Formula, Space group, System, Method, Remark, Result, experiment
(101) surface of α-cristobalite SiO2 with a single-silanol density of 4.9 nm⁻², -, "surface O atom (bonded to Si, and to Sb of the adsorbate; 0.4 Å below the adsorbate-free surface's top heavy atom) beside the adsorbed product of the step O-Sb(OEt)2* + H → O-Sb(OEt)(OCHMe)* + H2 (earlier: Sb(OEt)3 binds at O-H and loses OEt as EtOH), surface coverage 0.61 nm⁻²", r2SCAN+rVV10, the product may have lower forms, bond length O-Si 1.60 Å; bond length O-Sb (to the adsorbate) 1.95 Å, -
the reaction Al(C2H5)Cl* → Al(C2H5)* + Cl* on Al-terminated NiAl(100), -, -, r2SCAN+rVV10//rev-vdW-DF2, the same calculation in rev-vdW-DF2 missed its lab check, activation barrier from the adsorbed reactant 0.18 eV, -
HfO2, "Pca21, orthorhombic", "Zr_Hf–N_O center, charge 0, spin 1/2, on the O site with 3 Hf at a mean 2.10 Å, about C1 symmetry, nucleus: Hf with 6 O at 2.04 to 2.26 Å and 1 N at 2.18 Å, 2.18 Å from the atom with the most spin", HSE, the electron may be partly the host's own; the isotropic part lacks core polarization, principal ¹⁷⁷Hf hyperfine value (smallest in size) -20.1 MHz; principal ¹⁷⁷Hf hyperfine value (middle in size) -20.7 MHz; principal ¹⁷⁷Hf hyperfine value (largest in size) -21.8 MHz, -
vacuum-separated ZrO2 (011) slab containing 8 cation planes and constructed from the non-centrosymmetric orthorhombic structure (space group Pca2_1), -, "polar axis along c, clean surfaces", r2SCAN+rVV10, not checked against measurements; it may have no barrier to the lower form; only metastable, mean cation Bader charge in cation layer 7 (counted from the polarization's positive face) 2.65 e; mean cation Bader charge in cation layer 8 (counted from the polarization's positive face) 2.61 e, -
"a single P adatom on bare WC(0001), ending in W", -, -, RPBE, the same calculation in r2SCAN+rVV10 missed its lab check on barriers, hopping diffusion barrier in the easiest direction 0.620 eV, -
antipolar orthorhombic (Pbca) Hf0.5Zr0.5O2 with Sc on 12.5% of the cation sites and compensating vacancies on 3.12% of the O sites, -, "clamped to the polar phase's (001) plane at 0% biaxial strain, in its own lowest orientation, one quasi-random Hf14Zr14Sc4O62 cell", r2SCAN+rVV10, -, volume per cation site 33.41 Å³; mean in-plane stress (positive if tensile) 1.7 GPa, -
(10-10) surface of GaN with one NH2 group bonded to each outermost gallium and one hydrogen atom to each outermost nitrogen, -, "band of the wag of NH2 bonded to Ga (mixed with the Ga-N stretch of NH2 bonded to Ga; the lower in wavenumber of 2 such; one mode per cell) at the reacting site after the step N-H* + HfCl4 → N-HfCl3* + HCl, simulation cell of 1.0 nm²", GGA-PBEsol, "not checked against measurements; the product may have lower forms; less sure, as it couples to atoms that were held", "infrared intensity (per cell, field normal to the surface) 8.6 km/mol", -
Si3N4/Al0.25Ga0.75N stack with interfaces on the polar Al0.25Ga0.75N faces, -, N atom (bonded to 2 H at 1.01 to 1.04 Å and 2 Si at 1.77 to 1.93 Å; 4.1 Å from the defect's centre; 1.4 Å into the amorphous Si3N4 from the interface at the N face (000-1) of Al0.25Ga0.75N) at an N vacancy (charge +3; 3.7 Å into the amorphous Si3N4 from the interface at the N face (000-1) of Al0.25Ga0.75N) in a stack, PBEsol ΔSCF on HSE06 geometries, atoms' shifts narrowly missed their lab check; one small model of the interface; includes a wider rearrangement of the stack; atoms move off their sites; a bond of the stack has broken; includes this model's interface dipole, core-level N 1s binding-energy shift (relative to the mean line inside the Al0.25Ga0.75N without the defect) 3.25 eV; initial-state part of the N 1s shift (relative to the mean line inside the Al0.25Ga0.75N without the defect) 2.18 eV; final-state (screening) part of the N 1s shift (relative to the mean line inside the Al0.25Ga0.75N without the defect) 1.07 eV, -
wet chemical oxidation of the Zn-Se bond in ZnSe (cluster model Zn(OH)(H2O)2-SeH) by aqueous H2O2, -, "3 additional explicit water molecules, 1 M etchant, stepwise oxidation, alternative to the lowest pathway found", PBE0-D3(BJ)/SMD//B3LYP-D4, "this method missed its lab check; rough, as a constrained structure stands in for a saddle; the metal has fewer neighbors than in many solids, so may react far more easily than its film; the metal may hold too few waters; ωB97M-V's barriers on metals are below measured ones", Gibbs energy barrier at 25 °C (largest rise from the reactants or any minimum reached first) 96.3 kJ/mol, -
Pd segregated to the coincidence interface between Ru(0001) and O-terminated alpha-quartz SiO2(0001), -, "1 solute per 0.82 nm², 13:4 surface unit cell match, twist angle 13.9°, SiO2 strain -0.9% and -0.9%", GGA-PBEsol, "not checked against measurements; an idealized interface, with no sites tried inside the SiO2", segregation energy from a substitutional site in bulk Ru (negative if bound) (most stable site) -0.76 eV, -
a 6-layer stack of WSe2 in AbA BcB CaC BcB CaC BcB stacking, -, "sites lettered from the bottom, anions in capitals", optB86b-vdW, not checked against measurements; sensitive to the choice of valence shells, spacing between the facing atomic planes of layers 1 and 2 (from the bottom) 3.196 Å; spacing between the facing atomic planes of layers 2 and 3 (from the bottom) 3.196 Å; spacing between the facing atomic planes of layers 3 and 4 (from the bottom) 3.197 Å; spacing between the facing atomic planes of layers 4 and 5 (from the bottom) 3.197 Å; spacing between the facing atomic planes of layers 5 and 6 (from the bottom) 3.196 Å, -
"transfer of one hydrogen atom from HCOOH* to the surface, leaving COOH*, on Ru(10-15) initially covered with 1.8 Cp rings/nm²", -, A = 1.69 nm², harmonic transition-state theory on rev-vdW-DF2, "this method missed its lab check on clean surfaces' barriers; any barrier to entering the layer is left out; no saddle, as the path falls straight to the products", "log10 of the reaction probability per collision from the gas (300 °C, if the layer doesn't block it) 0.0", -
2×1-reconstructed Si(100) slab with both atoms of every dimer singly Cl-terminated, -, "Ti atom (in C4H12O4Ti; bonded to 4 O, and to Cl of the surface) of reacted Ti(OMe)4 (turned into C4H12ClO4Ti (with Cl from the slab, on Si)), surface coverage 0.85 nm⁻²", r2SCAN on r2SCAN+rVV10 geometries, "other products may be lower; less sure, as electrons probably drifted into a level that the hole pulls down", "Bader charge of Ti (with the core hole, counting its charge) 1.97 e; adsorbate's gain of Bader electrons with the core hole (which overstates the charge transfer) 0.41", -
diamond-cubic Ge, Fd-3m, "As on Ge's site next to a vacancy of Ge, net spin 1 μB at charge 0 and 0 μB at charge -1", HSE06 + one-dimensional multiphonon theory, "the spin is unsure; depends on the cell's size; from an extrapolated curve; near or past the s-wave limit, so it only shows fast capture; such values missed their lab check badly, and real capture can be far faster", direct multiphonon capture cross-section at 300 K (hole capture at charge -1) 1.8e-13 cm²; direct multiphonon capture cross-section at 150 K (hole capture at charge -1) 1.1e-13 cm²; direct multiphonon capture cross-section at 450 K (hole capture at charge -1) 2e-13 cm²; direct multiphonon capture coefficient at 300 K (hole capture at charge -1) 3.5e-06 cm³/s; activation energy of the capture cross-section near 300 K (hole capture at charge -1) 0.01 eV, -
RhO(hfac)* → Rh(hfac)* + O* (hfac = hexafluoroacetylacetonate) on Rh(100), -, hfac: hexafluoroacetylacetonate, harmonic transition-state theory on RPBE//rev-vdW-DF2, a bond is so stretched that an adsorbate may be little more than its pieces, "log10 of the backward rate constant in s⁻¹ (300 °C, per site at unit coverages) 9.3", -
"Ti(CH3)Cl3* dissociation to Ti(CH3)Cl2* + Cl* over Al-precovered, Al-terminated Al3Ti(110) (17.1 adatoms/nm²)", -, A = 1.4 nm², rev-vdW-DF2, this method missed its lab check on clean surfaces' barriers; the clean surface was searched harder than the layer; DFT didn't follow the whole path; it binds differently on the clean surface, "energy of the transition state less that on the clean surface, both relative to the gas 1.35 eV", -
amorphous In-Zn oxide (In:Zn = 1:2), -, "O atom (bonded to 1 In and 3 Zn; 3.65 Å from the defect) at interstitial H (charge -1; as a hydroxyl; nearest metals Zn at 2.5 Å, Zn at 2.5 Å, In at 2.7 Å, In at 2.9 Å and Zn at 3.0 Å)", r²SCAN, "not checked against measurements; a learned potential made the glass; it may ionize in a larger cell; metals trap two of the electrons, and in HSE06 such forms are almost never as stable as charge +1; includes a lasting rearrangement of the glass; without the cell's charged background, about 0.2 eV higher per unit of positive charge; with the core hole its sign may differ", initial-state O 1s binding-energy shift (relative to its element's mean in the defect-free film) -0.05 eV; initial-state O 1s binding-energy shift (relative to the same atom without the defect) -0.47 eV, -
Ta at the Σ13 (431)[-111] symmetric tilt grain boundary in fcc Cu, -, one solute atom per 0.98 nm², r²SCAN, only its sign was checked against measurements, Rice-Wang change in the work of separation per solute atom (negative if embrittling) (solute left where the cleavage finds it) 1.14 eV; change in the work of separation per area (solute left where the cleavage finds it) 0.19 J/m², -
"free-standing (101)-oriented anatase TiO2 film (I41/amd, 6 cation layers thick)", -, "2×1, no adsorbates, 2 N_O + 1 V_O / 39 Å², dopants in cation layer 2 counted from the surface", LDA on r2SCAN+rVV10 geometries, the same calculation in r2SCAN+rVV10 missed its lab check, segregation energy from the film's middle (negative if favorable) -0.002 eV per N, -
clean (111) surface of Cu2O, -, "C atom (bonded to O and Mo, and to Cu of the surface) of intact adsorbed Mo(CO)6, surface coverage 0.81 nm⁻²", PBEsol ΔSCF on r2SCAN+rVV10 geometries, "not checked against measurements; another termination may be more stable; the surface is metastable, as it has a lower form; partly dissociated, with a bond stretched by over 18%; includes a rearrangement of the slab; a bond of the surface opens; less sure, as electrons probably drifted into a level that the hole pulls down", core-level C 1s binding-energy shift (relative to C bonded to O and Mo in gaseous hexacarbonylmolybdenum) -1.76 eV, -
amorphous In-Ga oxide (In:Ga = 1:1), -, "In atom (with a share of the trapped electrons; neighbours O at 2.11, 2.16, 2.19 and 2.44 Å; nearest metal Ga at 2.57 Å; 1.87 Å from the defect) at an O vacancy with one H 2.4 Å away (charge -1; as H on metal; the missing O was bonded to 1 In and 2 Ga; the metals nearest to the vacant site are Ga at 1.3 Å, In at 1.9 Å, Ga at 2.2 Å, Ga at 3.6 Å and In at 3.6 Å)", LAK on r2SCAN geometries, "such values missed their lab check, which had only other elements; a learned potential made the glass; metals trap two of the electrons, and in HSE06 such forms are almost never as stable as charge +1", quadrupole coupling C_Q of ¹¹⁵In -373 MHz; field-gradient asymmetry η 0.69, -
LaCl3 (10-10), -, "reaction La(HCOO)3* → La vacancy + La(HCOO)3(g) at a top La atom (originally bonded to 8 Cl), cell area 1.96 nm²", RPBE//r2SCAN+rVV10, not checked against measurements, desorption energy of the etch product 1.87 eV, -
α-Al2O3, "R-3c, rhombohedral", "Ir_i defect, charge 0, spin 1/2, about C1 symmetry, nucleus: Al with 5 O at 1.80 to 2.02 Å, 2.4 Å from the atom with the most spin", DD-PBE0 on HSE06 geometries, this charge is never the stable one, net spin on the atom (in its Voronoi cell) -0.010 electrons, -
β-Si3N4(0001) with NH2 and NH coverages of 6.0 and 6.0 nm⁻², -, "band of the symmetric N-H stretch of weakly hydrogen-bonded NH2 bonded to Si (one mode per cell) at the reacting site after the step N-HfCl3* + N2H4 → N-HfCl2(NHNH2)* + HCl (earlier: HfCl4 binds at N-H and loses Cl as HCl), simulation cell of 1.5 nm²", GGA-PBEsol, such values missed their lab check in r2SCAN+rVV10; the product may have lower forms, harmonic wavenumber 3397 cm-1, -
amorphous Ga-Zn mixed oxide with a molar Ga-to-Zn ratio of 1:5, -, "Zn atom (bonded to 3 O and 1 H; to 4 O without the defect; 1.89 Å from the defect) at an O vacancy holding one H (charge +1; as H on metal; the missing O was bonded to 2 Ga and 1 Zn; nearest metals Ga at 1.7 Å, Zn at 2.0 Å, Ga at 2.9 Å, Zn at 3.1 Å and Ga at 3.4 Å)", LAK on r2SCAN geometries, such values missed their lab check; a learned potential made the glass, quadrupole coupling C_Q of ⁶⁷Zn 27.1 MHz, -
Mo(PF3)2(ads) → Mo(PF3)(ads) + PF3(ads) on Mo5Si3(110) with Si termination, -, -, rev-vdW-DF2, an earlier saddle may be higher, Mo-P distance in the transition state (breaking bond) 5.71 Å; magnitude of the transition state's imaginary frequency (rigid slab) 17 cm-1; net Bader charge on the adsorbate in the transition state -0.19 e; zero-point correction to the forward barrier -0.02 eV, -
amorphous In-Ga-Zn oxide (In:Ga:Zn = 1:2:1), -, "O vacancy holding one H (charge 0; as H on metal; the missing O was bonded to 2 Ga and 1 Zn; nearest metals Ga at 1.7 Å, Ga at 1.9 Å, Zn at 2.6 Å, Ga at 3.0 Å and Ga at 3.2 Å)", HSE, not checked against measurements; a learned potential made the glass; a separate and much higher structure than the next lower charge's; it may ionize in a larger cell, energy relative to the mean of the two neighbouring charge states (positive if this form is never stable) 2.86 eV, -
rhombohedral LaAlO3, -, "Si_Al–N_O center, charge +4, C1 symmetry, atom: the defect's N, with 2 O, 1 Si and 3 La as neighbours", r²SCAN, -, "single-atom (Einstein) wavenumber (stiffest axis, with all other atoms held) 850 cm-1; single-atom (Einstein) wavenumber (middle axis, with all other atoms held) 666 cm-1; single-atom (Einstein) wavenumber (softest axis, with all other atoms held) 549 cm-1", -
clean Co(0001) surface, -, "band of the C-H stretch of CH bonded to two C and two Co (one mode per cell) at the reacting site after the step aniline → NHPh* + H* (aniline dissociates at a bond to H), simulation cell of 0.8 nm²", r2SCAN+rVV10, not checked against measurements; the product may have lower forms, "infrared intensity (per cell, field normal to the surface) 0.2 km/mol", -
amorphous In-Zn mixed oxide with a molar In-to-Zn ratio of 1:3, -, "O atom (neighbours Zn at 1.89 Å (which has 3 O), Zn at 1.91 Å (4 O), Zn at 1.92 Å (4 O); 2.89 Å from the defect) at an O vacancy holding one H (charge -1; as H on metal; the missing O was bonded to 1 In and 3 Zn; nearest metals Zn at 1.5 Å, Zn at 1.9 Å, In at 2.2 Å, Zn at 2.7 Å and Zn at 2.9 Å)", r2SCAN ΔSCF, "not checked against measurements; a learned potential made the glass; it may ionize in a larger cell; metals trap two of the electrons, and in HSE06 such forms are almost never as stable as charge +1; without the cell's charged background, about 0.2 eV higher per unit of positive charge", core-level O 1s binding-energy shift (relative to its element's mean in the defect-free film) -0.11 eV, -
4H-SiC, -, "Al_C defect, 4H polytype, C(h) site, +4 charge state, 1 unpaired electron, off-site Al akin to an interstitial adjacent to a vacancy, 1×10^20 cm⁻³ defects, no phonon–carrier scattering, directional average", PBEsol (partly with r2SCAN force constants) + T-matrix and Boltzmann transport, "the same calculation in r2SCAN missed its lab check on dopants that give free carriers; the defect's scattering is probably a little low; leaves out scattering by the defect's spin or reorientation; rough, as its electronic state depends on the k-points; sensitive to a small gap between the defect's levels", lattice thermal conductivity at 200 K 178 W/(m K); lattice thermal conductivity at 400 K 91.0 W/(m K); lattice thermal conductivity at 600 K 66.0 W/(m K), -
yttrium aluminum garnet (Y3Al5O12), -, Ce_Y defect, r2SCAN with HSE06 band edges, less sure for a partly filled d or f shell; the host's gap may be too narrow; not checked against measurements, transition level above valence band (+1/0) 3.46 eV; transition level below conduction band (+1/0) 2.79 eV, "Y3Al5O12 (garnet, Ia-3d): defect level above the valence band = 2.4 eV (for Ce, deep donor (0/+), Ce3+/Ce4+, on Y site, photoconductivity onset)"